- a-InGaZnO₄ at a low density of 5.53 g/cm³, O atom (bonded to 2 In and 1 Ga; to 2 In, 1 Ga and 1 Zn without the defect; 2.91 Å from the defect) at an O vacancy holding one H (charge -1; as H on metal; the missing O was bonded to 1 Ga and 2 Zn; nearest metals Ga at 1.8 Å, Zn at 2.1 Å, Zn at 2.6 Å, In at 2.9 Å and Ga at 3.1 Å): HSE06 on r²SCAN geometries (remark: such values missed their lab check; a learned potential made the glass; the structure isn't a minimum in HSE06; it may ionize in a larger cell; metals trap two of the electrons, and in HSE06 such forms are almost never as stable as charge +1; includes a lasting rearrangement of the glass) oxygen-17 quadrupolar coupling C_Q 5.45 MHz